Relaxed structures from a DFT study of an N dangling bond (backed by three Ga) near the interface of Al2SiO5 on GaN(0001)

They can include metastable forms and reference structures, such as a clean host or a free molecule. Learned potentials proposed many of the starting structures, and made any amorphous part.

A reaction's end (Al30Ga75H6N75O76Si15), relaxed in r2SCAN:
277
Lattice="11.4785 0 0 -0.4415 11.47 0 0.5053 -0.5656 23.5528" pbc="T T T"
N 4.965 6.311 0.002
N 7.244 8.606 0.038
N 1 10.143 0.048
N 3.576 0.917 0.055
N 0.461 1.672 0.065
N 2.699 3.969 0.07
N 8.064 5.532 0.13
N 10.282 7.845 0.057
N 9.383 10.875 0.074
Ga 8.454 0.725 0.493
Ga 5.368 1.475 0.53
Ga 10.673 3.008 0.646
Ga 7.546 3.711 0.556
Ga 4.509 4.529 0.576
Ga 1.415 5.295 0.623
Ga 9.875 6.004 0.626
Ga 6.692 6.835 0.641
Ga 3.627 7.547 0.556
Ga 5.849 9.832 0.567
Ga 2.814 10.559 0.614
Ga 2.243 2.199 0.693
Ga 0.585 8.335 0.659
Ga 8.94 9.084 0.72
Ga -0.33 11.385 0.72
N 8.467 0.687 2.478
N 5.39 1.439 2.502
N 7.587 3.733 2.523
N 3.609 7.566 2.546
N 5.846 9.879 2.533
N 2.287 2.197 2.618
N 10.681 2.982 2.592
N 4.506 4.501 2.551
N 1.423 5.295 2.577
N 9.825 6.041 2.579
N 6.721 6.814 2.594
N 0.558 8.335 2.591
N 8.946 9.101 2.637
N 2.753 10.618 2.571
N -0.348 11.38 2.637
Ga 6.714 0.184 3.177
Ga 3.635 0.926 3.208
Ga 8.904 2.466 3.178
Ga 5.824 3.228 3.17
Ga 2.748 4.001 3.196
Ga 11.141 4.767 3.217
Ga 8.042 5.522 3.181
Ga 4.941 6.29 3.175
Ga 1.877 7.062 3.237
Ga 10.271 7.818 3.236
Ga 7.157 8.595 3.212
Ga 4.078 9.342 3.188
Ga 0.999 10.116 3.243
Ga 9.348 10.899 3.225
Ga 0.523 1.704 3.251
N 6.719 0.183 5.138
N 8.92 2.463 5.134
N 5.828 3.232 5.128
N 8.045 5.524 5.141
N 4.943 6.292 5.134
N 4.07 9.353 5.15
N 3.626 0.932 5.164
N 0.534 1.696 5.197
N 2.74 3.991 5.155
N 11.142 4.76 5.162
N 1.865 7.063 5.182
N 10.266 7.831 5.182
N 7.156 8.596 5.163
N 0.985 10.122 5.19
N 9.362 10.892 5.171
Ga 11.57 -0.089 5.833
Ga 8.481 0.69 5.798
Ga 5.388 1.456 5.781
Ga 2.307 2.212 5.814
Ga 10.683 2.978 5.789
Ga 7.594 3.737 5.767
Ga 4.507 4.512 5.774
Ga 1.429 5.272 5.798
Ga 9.815 6.037 5.777
Ga 6.706 6.8 5.768
Ga 3.64 7.568 5.798
Ga 0.553 8.343 5.832
Ga 8.923 9.101 5.799
Ga 5.828 9.867 5.794
Ga 2.752 10.62 5.825
N 8.494 0.688 7.747
N 5.378 1.463 7.729
N 10.693 2.978 7.739
N 7.597 3.734 7.721
N 4.499 4.513 7.726
N 1.433 5.276 7.745
N 9.828 6.04 7.721
N 6.701 6.799 7.719
N 3.642 7.565 7.743
N 5.823 9.87 7.747
N 11.562 -0.096 7.799
N 2.301 2.205 7.783
N 0.565 8.359 7.784
N 8.928 9.095 7.752
N 2.744 10.616 7.789
Ga 6.713 0.198 8.346
Ga 8.048 5.536 8.308
Ga 3.637 0.923 8.413
Ga 0.519 1.698 8.396
Ga 8.932 2.475 8.375
Ga 5.818 3.249 8.362
Ga 2.749 4.006 8.393
Ga 11.149 4.761 8.358
Ga 4.941 6.282 8.4
Ga 1.887 7.06 8.392
Ga 10.271 7.825 8.366
Ga 7.151 8.581 8.362
Ga 4.066 9.329 8.428
Ga 9.345 10.868 8.431
Ga 0.986 10.139 8.476
N 8.07 5.551 10.234
N 6.706 0.229 10.268
N 8.944 2.491 10.335
N 5.81 3.267 10.309
N 11.165 4.756 10.309
N 1.895 7.057 10.325
N 10.305 7.816 10.304
N 7.14 8.57 10.302
N 3.634 0.916 10.384
N 0.499 1.692 10.36
N 2.739 4.006 10.361
N 4.934 6.261 10.358
N 4.066 9.301 10.38
N 9.303 10.857 10.412
N 0.975 10.171 10.493
Ga 7.593 3.796 10.85
Ga 5.399 1.468 10.939
Ga 2.283 2.207 10.887
Ga 9.828 6.042 10.852
Ga 6.712 6.78 10.888
Ga 0.58 8.322 10.949
Ga 5.84 9.885 10.895
Ga 8.433 0.716 10.965
Ga 10.694 3.007 10.975
Ga 4.497 4.51 11.044
Ga 1.432 5.302 10.956
Ga 8.904 9.016 11.011
Ga 11.482 -0.064 11.052
Ga 3.639 7.526 11.114
Ga 2.813 10.592 11.119
H 9.007 8.638 12.488
O 6.003 10.355 12.603
O 2.227 2.099 12.75
O 7.565 3.838 12.697
O 9.791 5.682 12.698
O 6.83 6.411 12.674
O 8.34 1.094 12.834
O 5.448 1.822 12.798
O 0.964 8.184 12.761
O 11.081 0.377 12.905
O 11.097 3.159 12.879
O 4.157 4.169 12.912
O 1.188 5.461 12.854
O 3.571 7.085 12.894
O 3.303 10.431 12.885
Al 7.103 2.271 13.411
Al 0.61 1.782 13.514
Al 11.143 4.836 13.476
Al 8.187 5.436 13.499
Al 3.861 2.249 13.604
Al 2.147 6.671 13.786
Al 9.497 0.189 13.881
O 8.131 10.1 14.005
Si 6.443 10.089 14.092
Si 0.548 8.834 14.185
Al 6.344 7.051 14.279
Si 4.274 4.774 14.443
O 1.323 10.224 14.437
Si 2.868 10.802 14.376
O 10.488 8.9 14.468
O 3.452 0.9 14.64
O 8.121 7.04 14.608
O 5.937 8.66 14.624
O 5.559 5.603 14.846
Al 8.829 8.638 14.834
O 8.764 4.48 14.863
O 6.467 -0.263 15.149
O 7.092 2.433 15.08
O 4.08 3.264 15.135
O 2.948 5.53 15.092
O 1.15 7.555 15.087
O 0.769 1.729 15.191
O 11.221 5.23 15.249
O 9.713 0.757 15.463
O 3.547 10.284 15.839
Si 9.784 4.759 16.005
Al 0.096 6.765 16.434
O 8.625 9.23 16.411
Al 5.605 -0.349 16.641
Al 1.05 0.802 16.558
Si 6.655 2.457 16.575
O 5.286 1.541 16.83
Al 3.596 2.424 16.754
O 10.113 3.382 16.85
O 1.798 3.513 16.934
O 9.719 6.151 16.886
O 0.753 10.564 16.874
Al 9.476 1.353 17.014
Al 2.789 5.068 16.954
O 6.606 3.901 17.244
O 2.671 0.981 17.294
O 1.464 6.186 17.417
O 11.162 8.146 17.432
Al 2.655 10.645 17.392
O 7.756 1.609 17.515
Al 0.258 3.229 17.658
O 3.893 6.631 17.669
O 6.719 6.802 17.665
O 6.531 10.156 17.742
O 4.001 3.909 17.756
Si 8.137 9.708 17.818
O 11.303 1.386 17.866
Si 0.392 9.426 17.991
Al 8.443 6.754 18.15
O 9.365 -0.276 18.22
O 2.03 9.067 18.206
O 4.21 10.828 18.208
Al 2.416 7.334 18.445
Si 5.339 6.926 18.475
Al 5.549 4.095 18.609
O 8.427 8.446 18.806
O 11.355 4.061 19.138
O 8.885 5.28 19.125
O 4.992 8.326 19.233
Al 5.443 10.08 19.206
O 11.243 10.207 19.222
Al 10.741 0.157 19.251
Al 7.508 1.737 19.369
O 9.148 2.529 19.426
O 5.413 5.631 19.521
O 6.121 2.771 19.628
Si 9.789 4.062 19.596
O 7.091 0.088 19.957
O 2.063 6.962 20.047
O 10.662 0.906 20.902
O 5.349 10.038 21.075
O 10.113 3.817 21.247
H 7.902 5.358 21.235
H 8.443 5.861 21.241
O 1.74 -0.351 21.31
O 7.631 1.997 21.331
O 1.387 2.571 21.308
O 2.347 4.713 21.301
O 9.449 7.468 21.256
O 2.951 9.091 21.348
O 8.038 9.884 21.342
O 4.524 2.35 21.428
O 6.335 7.525 21.361
Al 9.411 2.151 21.524
Si 6.119 2.811 21.518
O 6.351 4.38 21.518
Al 5.608 5.915 21.517
O 0.28 6.023 21.461
Si 2.404 6.346 21.489
O 4.026 6.716 21.5
O 0.295 8.648 21.452
Si 6.746 10.818 21.477
Al 0.453 4.226 21.562
Al 4.605 8.466 21.552
Al 7.926 8.17 21.69
Al 0.806 0.995 21.764
Al 3.039 3.16 21.781
Si 1.547 9.62 21.824
Si 10.907 7.345 21.855
H 4.046 0.376 22.587
H 9.893 10.231 22.608
H 8.564 5 22.664
N 7.17 -0.341 23.258
N 9.453 1.935 23.42
N 6.283 2.656 23.432
N 2.308 6.522 23.369
N 11.683 4.171 23.506
N 4.624 8.748 23.509

A reaction's end (Al30Ga75H6N75O76Si15), relaxed in r2SCAN:
277
Lattice="11.4785 0 0 -0.4415 11.47 0 0.5053 -0.5656 23.5528" pbc="T T T"
N 4.967 6.308 0.002
N 7.245 8.604 0.039
N 1.002 10.14 0.049
N 3.577 0.915 0.056
N 0.462 1.669 0.066
N 2.7 3.966 0.071
N 8.066 5.529 0.133
N 10.284 7.843 0.057
N 9.385 10.872 0.075
Ga 8.455 0.722 0.494
Ga 5.37 1.472 0.531
Ga 10.674 3.005 0.646
Ga 7.548 3.708 0.557
Ga 4.51 4.526 0.577
Ga 1.417 5.292 0.623
Ga 9.877 6.002 0.626
Ga 6.694 6.832 0.641
Ga 3.629 7.544 0.557
Ga 5.851 9.83 0.568
Ga 2.816 10.557 0.614
Ga 2.244 2.196 0.693
Ga 0.587 8.333 0.659
Ga 8.941 9.081 0.721
Ga -0.328 11.383 0.721
N 8.469 0.685 2.479
N 5.392 1.437 2.502
N 7.589 3.73 2.524
N 3.61 7.563 2.547
N 5.848 9.876 2.534
N 2.289 2.194 2.619
N 10.683 2.979 2.593
N 4.508 4.498 2.552
N 1.425 5.292 2.578
N 9.827 6.039 2.58
N 6.722 6.811 2.595
N 0.559 8.332 2.591
N 8.948 9.098 2.638
N 2.755 10.615 2.572
N -0.346 11.377 2.638
Ga 6.716 0.182 3.178
Ga 3.637 0.923 3.209
Ga 8.905 2.463 3.178
Ga 5.825 3.226 3.171
Ga 2.749 3.998 3.197
Ga 11.143 4.764 3.218
Ga 8.043 5.519 3.182
Ga 4.943 6.288 3.175
Ga 1.879 7.059 3.237
Ga 10.273 7.816 3.237
Ga 7.158 8.592 3.213
Ga 4.08 9.34 3.188
Ga 1.001 10.113 3.244
Ga 9.349 10.896 3.226
Ga 0.524 1.701 3.251
N 6.72 0.18 5.139
N 8.922 2.46 5.135
N 5.83 3.229 5.129
N 8.047 5.521 5.142
N 4.945 6.289 5.135
N 3.627 0.929 5.165
N 0.536 1.694 5.198
N 2.741 3.988 5.156
N 11.143 4.757 5.163
N 1.866 7.06 5.183
N 10.267 7.828 5.183
N 7.157 8.593 5.163
N 4.072 9.35 5.151
N 0.986 10.119 5.19
N 9.364 10.889 5.172
Ga 11.572 -0.091 5.834
Ga 8.482 0.687 5.798
Ga 5.39 1.453 5.782
Ga 2.308 2.209 5.815
Ga 10.685 2.975 5.79
Ga 7.595 3.734 5.768
Ga 4.508 4.509 5.775
Ga 1.431 5.27 5.799
Ga 9.816 6.035 5.778
Ga 6.708 6.797 5.768
Ga 3.642 7.566 5.798
Ga 0.555 8.34 5.832
Ga 8.925 9.098 5.8
Ga 5.829 9.865 5.795
Ga 2.753 10.617 5.825
N 8.496 0.685 7.747
N 5.379 1.46 7.73
N 10.694 2.975 7.74
N 7.599 3.731 7.722
N 4.5 4.51 7.727
N 1.434 5.274 7.746
N 9.83 6.037 7.722
N 6.702 6.796 7.72
N 3.643 7.562 7.744
N 5.824 9.868 7.747
N 11.564 -0.098 7.799
N 2.303 2.202 7.784
N 0.567 8.356 7.785
N 8.929 9.092 7.753
N 2.745 10.613 7.79
Ga 6.714 0.195 8.347
Ga 8.049 5.533 8.309
Ga 3.638 0.92 8.414
Ga 0.52 1.695 8.396
Ga 8.933 2.472 8.376
Ga 5.819 3.247 8.363
Ga 2.751 4.003 8.394
Ga 11.15 4.758 8.359
Ga 4.942 6.28 8.401
Ga 1.889 7.057 8.393
Ga 10.273 7.822 8.367
Ga 7.153 8.578 8.363
Ga 4.068 9.326 8.429
Ga 9.346 10.865 8.431
Ga 0.988 10.136 8.477
N 8.072 5.548 10.235
N 6.708 0.226 10.269
N 8.945 2.489 10.336
N 5.811 3.264 10.309
N 11.166 4.753 10.309
N 1.896 7.054 10.326
N 10.306 7.813 10.305
N 7.141 8.567 10.303
N 3.635 0.913 10.385
N 0.5 1.689 10.361
N 2.74 4.003 10.362
N 4.935 6.258 10.359
N 4.068 9.298 10.381
N 9.305 10.854 10.412
N 0.976 10.168 10.494
Ga 5.4 1.465 10.94
Ga 2.284 2.204 10.888
Ga 7.595 3.794 10.85
Ga 9.829 6.039 10.852
Ga 6.714 6.777 10.889
Ga 0.581 8.319 10.95
Ga 5.842 9.882 10.896
Ga 8.434 0.713 10.966
Ga 10.696 3.004 10.976
Ga 4.499 4.507 11.045
Ga 1.433 5.299 10.957
Ga 8.906 9.014 11.011
Ga 11.483 -0.066 11.053
Ga 3.64 7.523 11.116
Ga 2.814 10.589 11.12
H 9.009 8.638 12.489
O 6.004 10.351 12.604
O 7.566 3.835 12.698
O 9.793 5.679 12.699
O 6.831 6.408 12.675
O 8.341 1.091 12.834
O 5.449 1.819 12.799
O 2.228 2.096 12.75
O 0.965 8.181 12.762
O 11.082 0.374 12.906
O 11.098 3.156 12.88
O 4.158 4.166 12.913
O 1.189 5.458 12.855
O 3.571 7.082 12.895
O 3.304 10.428 12.886
Al 7.104 2.268 13.411
Al 0.611 1.779 13.515
Al 11.144 4.832 13.477
Al 8.188 5.433 13.5
Al 3.862 2.245 13.605
Al 2.148 6.668 13.787
Al 9.498 0.185 13.882
O 8.132 10.097 14.007
Si 6.444 10.086 14.093
Si 0.549 8.831 14.187
Al 6.345 7.048 14.28
Si 4.275 4.771 14.444
O 1.324 10.221 14.438
Si 2.869 10.799 14.377
O 10.489 8.898 14.468
O 3.453 0.897 14.641
O 8.122 7.037 14.609
O 5.937 8.656 14.625
O 5.56 5.601 14.847
Al 8.83 8.635 14.835
O 8.764 4.477 14.864
O 6.467 -0.266 15.149
O 7.094 2.429 15.081
O 4.08 3.261 15.136
O 2.949 5.527 15.094
O 1.15 7.552 15.088
O 0.771 1.726 15.192
O 11.222 5.226 15.25
O 9.714 0.753 15.463
O 3.547 10.28 15.84
Si 9.784 4.756 16.006
Al 0.097 6.762 16.436
O 8.626 9.227 16.412
Al 5.605 -0.353 16.642
Al 1.051 0.799 16.559
Si 6.656 2.454 16.576
O 5.287 1.538 16.831
Al 3.597 2.421 16.755
O 10.114 3.379 16.851
O 1.799 3.51 16.936
O 9.72 6.148 16.887
O 0.754 10.561 16.876
Al 9.478 1.351 17.014
Al 2.79 5.065 16.956
O 6.607 3.898 17.244
O 2.672 0.978 17.295
O 1.465 6.183 17.419
O 11.162 8.143 17.433
Al 2.656 10.642 17.394
O 7.757 1.606 17.515
Al 0.259 3.226 17.66
O 3.894 6.628 17.672
O 6.72 6.798 17.666
O 6.532 10.153 17.742
O 4.003 3.906 17.757
Si 8.138 9.705 17.819
O 11.304 1.383 17.867
Si 0.393 9.423 17.992
O 9.365 -0.279 18.221
Al 8.444 6.75 18.151
O 2.03 9.064 18.207
O 4.211 10.825 18.209
Al 2.417 7.331 18.447
Si 5.34 6.923 18.477
Al 5.55 4.092 18.609
O 8.427 8.443 18.807
O 11.355 4.058 19.14
O 8.886 5.276 19.126
O 4.993 8.323 19.235
Al 5.444 10.078 19.207
O 11.243 10.204 19.223
Al 10.742 0.154 19.252
Al 7.509 1.733 19.369
O 9.148 2.525 19.427
O 5.415 5.628 19.523
O 6.123 2.769 19.629
Si 9.789 4.059 19.598
O 7.089 0.085 19.956
O 2.064 6.958 20.049
O 10.664 0.903 20.903
O 5.349 10.036 21.077
O 10.113 3.814 21.248
H 7.905 5.363 21.235
H 8.447 5.864 21.243
O 1.743 -0.353 21.311
O 7.632 1.99 21.332
O 1.388 2.569 21.308
O 2.348 4.711 21.302
O 9.451 7.471 21.256
O 2.953 9.088 21.349
O 8.038 9.884 21.343
O 4.527 2.352 21.429
O 6.337 7.523 21.362
Al 9.411 2.147 21.525
Si 6.122 2.81 21.52
O 6.361 4.378 21.519
Al 5.613 5.912 21.518
O 0.276 6.019 21.46
Si 2.408 6.343 21.491
O 4.03 6.712 21.501
O 0.299 8.645 21.453
Si 6.746 10.817 21.478
Al 0.454 4.224 21.562
Al 4.607 8.464 21.553
Al 7.927 8.17 21.691
Al 0.808 0.993 21.764
Al 3.04 3.158 21.782
Si 1.549 9.617 21.825
Si 10.909 7.343 21.855
H 4.048 0.373 22.587
H 9.894 10.228 22.608
H 8.568 4.994 22.666
N 7.171 -0.344 23.26
N 9.454 1.932 23.421
N 6.284 2.654 23.433
N 2.309 6.519 23.369
N 11.684 4.168 23.507
N 4.626 8.745 23.51

A reaction's end (Al30Ga75H6N75O76Si15), relaxed in r2SCAN:
277
Lattice="11.4785 0 0 -0.4415 11.47 0 0.5053 -0.5656 23.5528" pbc="T T T"
N 3.58 0.93 0.036
N 0.464 1.659 0.074
N 2.693 3.964 0.093
N 8.07 5.553 0.082
N 10.28 7.844 0.083
N 7.232 8.608 0.092
N 0.983 10.136 0.057
N 9.373 10.867 0.087
Ga 8.451 0.72 0.507
Ga 5.38 1.504 0.492
Ga 7.571 3.732 0.555
Ga 4.503 4.514 0.589
Ga 1.41 5.295 0.635
Ga 9.873 6.001 0.621
Ga 6.684 6.821 0.642
Ga 3.62 7.536 0.561
Ga 5.834 9.836 0.588
Ga 2.798 10.568 0.62
Ga 2.237 2.196 0.698
Ga 10.686 3.001 0.66
Ga 0.58 8.331 0.676
Ga 8.938 9.079 0.746
Ga -0.342 11.379 0.733
N 8.466 0.686 2.488
N 5.392 1.448 2.477
N 7.596 3.74 2.521
N 5.84 9.882 2.547
N 2.288 2.193 2.622
N 10.687 2.979 2.603
N 4.507 4.497 2.559
N 1.422 5.294 2.588
N 9.822 6.037 2.578
N 6.718 6.807 2.595
N 3.61 7.561 2.55
N 0.558 8.334 2.606
N 2.748 10.623 2.575
N -0.352 11.378 2.648
N 8.945 9.099 2.658
Ga 6.709 0.191 3.178
Ga 3.642 0.93 3.206
Ga 8.907 2.467 3.181
Ga 5.83 3.229 3.168
Ga 2.747 3.998 3.202
Ga 11.139 4.766 3.224
Ga 8.043 5.524 3.192
Ga 4.941 6.287 3.183
Ga 1.878 7.06 3.246
Ga 10.271 7.813 3.246
Ga 7.151 8.593 3.216
Ga 4.072 9.342 3.191
Ga 9.345 10.898 3.24
Ga 0.526 1.7 3.261
Ga 0.996 10.116 3.253
N 6.718 0.184 5.139
N 8.922 2.463 5.137
N 5.832 3.23 5.127
N 8.047 5.524 5.148
N 4.944 6.29 5.14
N 3.63 0.932 5.163
N 0.536 1.694 5.205
N 2.741 3.989 5.16
N 11.142 4.759 5.168
N 1.866 7.062 5.189
N 10.267 7.828 5.19
N 7.155 8.594 5.167
N 4.068 9.352 5.153
N 0.985 10.122 5.198
N 9.362 10.891 5.183
Ga 11.57 -0.09 5.842
Ga 8.48 0.691 5.802
Ga 5.39 1.456 5.785
Ga 2.31 2.21 5.819
Ga 10.685 2.977 5.795
Ga 7.596 3.736 5.772
Ga 4.509 4.509 5.777
Ga 1.431 5.271 5.803
Ga 9.816 6.036 5.786
Ga 6.707 6.8 5.775
Ga 3.642 7.567 5.804
Ga 0.554 8.341 5.838
Ga 8.923 9.099 5.805
Ga 5.827 9.868 5.795
Ga 2.753 10.62 5.829
N 5.38 1.463 7.731
N 10.695 2.977 7.744
N 7.6 3.733 7.724
N 4.502 4.511 7.728
N 1.435 5.275 7.749
N 9.831 6.038 7.728
N 6.704 6.798 7.724
N 3.645 7.564 7.747
N 5.825 9.87 7.748
N 11.564 -0.097 7.806
N 8.497 0.687 7.751
N 2.304 2.203 7.786
N 0.568 8.358 7.79
N 8.929 9.093 7.758
N 2.746 10.615 7.792
Ga 6.715 0.197 8.349
Ga 8.051 5.535 8.313
Ga 3.64 0.922 8.416
Ga 0.522 1.696 8.401
Ga 8.935 2.474 8.38
Ga 5.821 3.249 8.366
Ga 2.752 4.004 8.396
Ga 11.152 4.759 8.364
Ga 4.944 6.281 8.404
Ga 1.89 7.058 8.396
Ga 10.274 7.824 8.372
Ga 7.153 8.581 8.368
Ga 4.069 9.328 8.431
Ga 9.346 10.866 8.436
Ga 0.989 10.137 8.482
N 8.074 5.55 10.238
N 6.711 0.228 10.27
N 8.948 2.491 10.339
N 5.814 3.265 10.311
N 11.169 4.754 10.313
N 1.9 7.055 10.328
N 10.31 7.813 10.309
N 7.142 8.57 10.307
N 3.638 0.914 10.386
N 0.502 1.69 10.364
N 2.743 4.004 10.363
N 4.939 6.26 10.361
N 4.07 9.3 10.382
N 9.306 10.853 10.418
N 0.978 10.169 10.498
Ga 5.403 1.466 10.94
Ga 2.288 2.205 10.89
Ga 7.597 3.796 10.854
Ga 9.832 6.04 10.857
Ga 6.717 6.779 10.893
Ga 5.843 9.886 10.901
Ga 8.436 0.715 10.969
Ga 10.698 3.005 10.98
Ga 4.502 4.509 11.045
Ga 1.436 5.3 10.96
Ga 0.586 8.32 10.954
Ga 8.908 9.012 11.017
Ga 11.484 -0.066 11.057
Ga 3.643 7.525 11.117
Ga 2.816 10.591 11.12
H 9.009 8.612 12.488
O 5.993 10.366 12.607
O 7.569 3.838 12.701
O 9.796 5.677 12.702
O 6.84 6.41 12.678
O 8.345 1.099 12.833
O 5.453 1.821 12.797
O 2.235 2.096 12.752
O 0.98 8.18 12.765
O 11.084 0.377 12.907
O 11.104 3.158 12.883
O 4.164 4.168 12.909
O 1.194 5.459 12.858
O 3.579 7.083 12.896
O 3.308 10.434 12.884
Al 7.107 2.271 13.411
Al 0.616 1.779 13.514
Al 11.149 4.834 13.48
Al 8.193 5.433 13.508
Al 3.869 2.246 13.605
Al 2.155 6.67 13.788
Al 9.5 0.196 13.887
O 8.138 10.103 13.978
Si 6.452 10.092 14.09
Si 0.559 8.831 14.188
Al 6.355 7.051 14.283
Si 4.285 4.772 14.44
O 1.332 10.224 14.434
Si 2.878 10.801 14.377
O 10.498 8.894 14.459
O 3.463 0.899 14.645
O 8.131 7.041 14.613
O 5.949 8.661 14.618
O 5.568 5.603 14.845
Al 8.836 8.644 14.821
O 8.767 4.472 14.872
O 7.094 2.417 15.079
O 4.096 3.261 15.131
O 2.958 5.526 15.089
O 1.157 7.553 15.092
O 6.482 -0.269 15.158
O 0.777 1.712 15.189
O 11.222 5.231 15.251
O 9.71 0.769 15.468
O 3.558 10.276 15.836
Si 9.788 4.754 16.013
Al 0.092 6.758 16.434
O 8.633 9.297 16.372
Al 1.059 0.773 16.547
Al 5.617 -0.356 16.648
Si 6.656 2.447 16.574
Al 3.593 2.413 16.743
O 5.288 1.531 16.837
O 10.14 3.379 16.853
O 1.826 3.494 16.895
Al 2.797 5.057 16.945
O 9.715 6.146 16.891
O 0.766 10.537 16.864
Al 9.484 1.355 17.029
O 6.597 3.899 17.22
O 2.678 0.962 17.289
O 1.456 6.159 17.413
O 11.172 8.134 17.441
Al 2.664 10.627 17.39
O 7.757 1.607 17.518
Al 0.296 3.202 17.634
O 3.878 6.621 17.663
O 6.708 6.753 17.66
O 4.004 3.894 17.756
Si 8.158 9.713 17.8
O 6.546 10.153 17.756
O 11.33 1.367 17.851
Si 0.399 9.418 17.995
O 9.373 -0.272 18.23
Al 8.437 6.707 18.186
O 2.037 9.054 18.213
O 4.217 10.808 18.21
Al 2.395 7.312 18.442
Si 5.323 6.896 18.468
Al 5.554 4.091 18.594
O 8.472 8.436 18.751
O 8.973 5.175 19.094
O 11.435 3.984 19.152
O 5.024 8.299 19.232
Al 5.447 10.053 19.206
O 11.255 10.216 19.218
Al 10.755 0.171 19.252
Al 7.556 1.726 19.381
O 9.236 2.435 19.383
O 5.361 5.606 19.533
O 6.23 2.842 19.639
Si 9.864 3.97 19.584
H 7.385 6.797 19.945
O 7.095 0.093 19.986
O 2.044 6.95 20.046
H 7.797 6.194 20.08
O 10.697 0.879 20.93
O 5.318 10.033 21.075
O 10.149 3.767 21.24
O 1.76 -0.377 21.316
O 7.698 2.031 21.326
O 1.436 2.554 21.326
O 2.316 4.727 21.321
O 9.368 7.308 21.347
O 8.013 9.833 21.343
O 4.625 2.66 21.403
O 2.908 9.022 21.379
Si 6.26 2.97 21.497
O 6.695 4.526 21.496
Al 5.628 5.899 21.535
O 0.263 6.017 21.476
Si 2.395 6.359 21.497
O 4.022 6.69 21.509
O 6.272 7.56 21.48
O 0.217 8.646 21.467
Si 6.734 10.79 21.48
Al 9.458 2.117 21.563
Al 0.469 4.218 21.567
Al 4.585 8.456 21.595
Al 0.844 0.982 21.772
Al 3.057 3.211 21.798
Al 7.902 8.137 21.759
Si 1.507 9.586 21.834
Si 10.863 7.312 21.88
H 4.027 0.35 22.569
H 8.534 5.002 22.615
H 9.89 10.221 22.621
N 7.169 -0.341 23.253
N 9.466 1.927 23.449
N 6.319 2.702 23.409
N 2.3 6.522 23.382
N 11.684 4.163 23.514
N 5.457 5.719 23.547
N 4.606 8.752 23.536
